r2SCAN run on calcium chromium phosphide CaCr2P2 (space group I4/mmm) finished: number of 3d electrons per chromium atom in filled states = 5.2, barycentre of the filled part of the Cr 3d band referenced to the Fermi energy = -2.22 eV, number of 3p electrons per phosphorus atom in filled states = 4.1, barycentre of the filled part of the P 3p band referenced to the Fermi energy = -3.84 eV
r2SCAN run on BaNiIrZn intermetallic (space group R3m) finished: number of 5p electrons per barium atom in filled states = 6.0, barycentre of the filled part of the Ba 5p band referenced to the Fermi energy = -13.91 eV, number of 3d electrons per nickel atom in filled states = 8.9, barycentre of the filled part of the Ni 3d band referenced to the Fermi energy = -1.86 eV, number of 5d electrons per iridium atom in filled states = 8.5, barycentre of the filled part of the Ir 5d band referenced to the Fermi energy = -2.45 eV
r2SCAN run on manganese indium aluminum sulfide MnIn2AlS6 (space group C2/c) finished: number of 3p electrons per sulfur atom in filled states = 4.7, band center ε_3p − E_VBM of occupied S states = -2.71 eV
r2SCAN run on Ti4TaBi (space group P-1) finished: number of 3d electrons per titanium atom in filled states = 2.9, barycentre of the filled part of the Ti 3d band referenced to the Fermi energy = -1.32 eV, number of 5d electrons per tantalum atom in filled states = 4.2, barycentre of the filled part of the Ta 5d band referenced to the Fermi energy = -1.71 eV, number of 6s electrons per bismuth atom in filled states = 1.7, barycentre of the filled part of the Bi 6s band referenced to the Fermi energy = -11.99 eV
r2SCAN run on Na2Sb(SO4)F3 (space group Cmce) finished: number of 2p electrons per oxygen atom in filled states = 4.9, band center ε_2p − E_VBM of occupied O states = -2.86 eV, number of 2p electrons per fluorine atom in filled states = 5.6, band center ε_2p − E_VBM of occupied F states = -3.65 eV
r2SCAN run on lead zirconium titanium oxide Pb3Zr2TiO9 (space group P3m1) finished: number of 3d electrons per titanium atom in filled states = 1.9, band center ε_3d − E_VBM of occupied Ti states = -3.16 eV, number of 2p electrons per oxygen atom in filled states = 4.9, band center ε_2p − E_VBM of occupied O states = -2.24 eV
r2SCAN run on La5Ru3Ga2 intermetallic (space group I213) finished: number of 4s electrons per gallium atom in filled states = 1.2, barycentre of the filled part of the Ga 4s band referenced to the Fermi energy = -6.54 eV, number of 4p electrons per gallium atom in filled states = 2.0, barycentre of the filled part of the Ga 4p band referenced to the Fermi energy = -2.17 eV
r2SCAN+U run on silver zinc iron fluoride Ag2ZnFeF7 (space group Imma) finished: number of 4d electrons per silver atom in filled states = 10, band center ε_4d − E_VBM of occupied Ag states = -0.97 eV, number of 3d electrons per zinc atom in filled states = 9.9, band center ε_3d − E_VBM of occupied Zn states = -4.44 eV, number of 3d electrons per iron atom in filled states = 5.5, band center ε_3d − E_VBM of occupied Fe states = -7.29 eV
r2SCAN run on Cu5Ga2Al intermetallic (space group I4/mmm) finished: number of 3d electrons per copper atom in filled states = 9.7, barycentre of the filled part of the Cu 3d band referenced to the Fermi energy = -3.73 eV, number of 4s electrons per gallium atom in filled states = 1.1, barycentre of the filled part of the Ga 4s band referenced to the Fermi energy = -7.52 eV, number of 4p electrons per gallium atom in filled states = 2.6, barycentre of the filled part of the Ga 4p band referenced to the Fermi energy = -4.70 eV
r2SCAN+rVV10 run on K2VSe2S (space group P-1) finished: number of 3p electrons per sulfur atom in filled states = 4.7, band center ε_3p − E_VBM of occupied S states = -3.36 eV
r2SCAN run on W3Mo5 intermetallic (space group Amm2) finished: number of 5d electrons per tungsten atom in filled states = 4.8, barycentre of the filled part of the W 5d band referenced to the Fermi energy = -3.12 eV, number of 4d electrons per molybdenum atom in filled states = 5.2, barycentre of the filled part of the Mo 4d band referenced to the Fermi energy = -3.04 eV
r2SCAN run on barium nickel iridium arsenide BaNiIrAs2 (space group I-4m2) finished: number of 4s electrons per arsenic atom in filled states = 1.7, barycentre of the filled part of the As 4s band referenced to the Fermi energy = -11.90 eV, number of 4p electrons per arsenic atom in filled states = 4.0, barycentre of the filled part of the As 4p band referenced to the Fermi energy = -4.23 eV
r2SCAN run on Y5O4(SeO3)2Br3 (space group C2/m) finished: number of 2p electrons per oxygen atom in filled states = 4.9, band center ε_2p − E_VBM of occupied O states = -2.59 eV
r2SCAN+rVV10 run on thallium bismuth scandium selenide Tl3Bi2ScSe6 (space group C2/m) finished: number of 6s electrons per thallium atom in filled states = 1.9, band center ε_6s − E_VBM of occupied Tl states = -4.88 eV, number of 6p electrons per thallium atom in filled states = 1.0, number of 6s electrons per bismuth atom in filled states = 2.0, band center ε_6s − E_VBM of occupied Bi states = -10.55 eV, number of 6p electrons per bismuth atom in filled states = 2.3
r2SCAN run on ScTi3 intermetallic (space group Pmm2) finished: number of 3d electrons per scandium atom in filled states = 2.0, barycentre of the filled part of the Sc 3d band referenced to the Fermi energy = -1.22 eV, number of 3d electrons per titanium atom in filled states = 2.9, barycentre of the filled part of the Ti 3d band referenced to the Fermi energy = -1.11 eV
r2SCAN run on Ba8In2P (space group C2/m) finished: number of 3p electrons per phosphorus atom in filled states = 5.0, barycentre of the filled part of the P 3p band referenced to the Fermi energy = -2.21 eV
r2SCAN+rVV10 run on Na2BiAsTe4 (space group P2/m) finished: number of 4p electrons per arsenic atom in filled states = 2.9, band center ε_4p − E_VBM of occupied As states = -3.64 eV, number of 5s electrons per tellurium atom in filled states = 1.8, band center ε_5s − E_VBM of occupied Te states = -10.35 eV, number of 5p electrons per tellurium atom in filled states = 4.6, band center ε_5p − E_VBM of occupied Te states = -1.82 eV
r2SCAN run on chromium gallium silicide Cr6GaSi (space group Pm-3) finished: number of 3d electrons per chromium atom in filled states = 5.2, barycentre of the filled part of the Cr 3d band referenced to the Fermi energy = -2.35 eV, number of 4s electrons per gallium atom in filled states = 1.1, barycentre of the filled part of the Ga 4s band referenced to the Fermi energy = -7.89 eV, number of 4p electrons per gallium atom in filled states = 2.6, barycentre of the filled part of the Ga 4p band referenced to the Fermi energy = -3.49 eV
r2SCAN run on Ba2Pd4In3Sn (space group P-4m2) finished: number of 5p electrons per indium atom in filled states = 2.1, barycentre of the filled part of the In 5p band referenced to the Fermi energy = -2.32 eV, number of 5s electrons per tin atom in filled states = 1.5, barycentre of the filled part of the Sn 5s band referenced to the Fermi energy = -7.23 eV, number of 5p electrons per tin atom in filled states = 2.9, barycentre of the filled part of the Sn 5p band referenced to the Fermi energy = -2.48 eV
r2SCAN run on CaMgPd5P2 (space group P4/mmm) finished: number of 4d electrons per palladium atom in filled states = 9.4, barycentre of the filled part of the Pd 4d band referenced to the Fermi energy = -3.18 eV, number of 3p electrons per phosphorus atom in filled states = 3.8, barycentre of the filled part of the P 3p band referenced to the Fermi energy = -4.67 eV
r2SCAN+U run on Na2CoFeF8 (space group Cmmm) finished: number of 3d electrons per cobalt atom in filled states = 6.6, band center ε_3d − E_VBM of occupied Co states = -4.78 eV, number of 3d electrons per iron atom in filled states = 5.5, band center ε_3d − E_VBM of occupied Fe states = -5.41 eV, number of 2p electrons per fluorine atom in filled states = 5.7, band center ε_2p − E_VBM of occupied F states = -2.41 eV
r2SCAN run on Ba2SrIn2 intermetallic (space group P4/mbm) finished: number of 5p electrons per barium atom in filled states = 6.0, barycentre of the filled part of the Ba 5p band referenced to the Fermi energy = -14.18 eV, number of 5s electrons per indium atom in filled states = 1.6, barycentre of the filled part of the In 5s band referenced to the Fermi energy = -5.01 eV, number of 5p electrons per indium atom in filled states = 2.9, barycentre of the filled part of the In 5p band referenced to the Fermi energy = -1.01 eV
r2SCAN run on lanthanum tetraphosphate (space group C2221) finished: number of 5d electrons per lanthanum atom in filled states = 1.0, band center ε_5d − E_VBM of occupied La states = -3.13 eV, number of 4f electrons per lanthanum atom in filled states = 0.2, band center ε_4f − E_VBM of occupied La states = -2.03 eV, number of 3p electrons per phosphorus atom in filled states = 1.1, band center ε_3p − E_VBM of occupied P states = -5.17 eV
r2SCAN run on CaAgSn intermetallic (space group Imm2) finished: number of 4d electrons per silver atom in filled states = 9.8, barycentre of the filled part of the Ag 4d band referenced to the Fermi energy = -4.86 eV, number of 5s electrons per tin atom in filled states = 1.6, barycentre of the filled part of the Sn 5s band referenced to the Fermi energy = -7.25 eV, number of 5p electrons per tin atom in filled states = 3.7, barycentre of the filled part of the Sn 5p band referenced to the Fermi energy = -1.92 eV